## non-crystalline SiO2 with 4.1 surface OH groups per square nanometer, MoO2Br2 adsorbed on a full inhibitor layer of (dimethylamino)trimethylsilane (bound by SiMe3(NMe2) + H* → SiC3H9* + C2H7N; 2.8 per nm²), less one molecule per cell,, 1.45 nm² supercell
transition-state theory on HSE06-D3(BJ)//r²SCAN+rVV10 results
remark: not checked against measurements; one patch of a glass that a learned potential made; the slab has a lower form; with estimated vibrations
log10 of the rate constant of molecular desorption in s⁻¹ (250 °C): 11.4
log10 of the rate constant of molecular desorption in s⁻¹ (400 °C): 12.7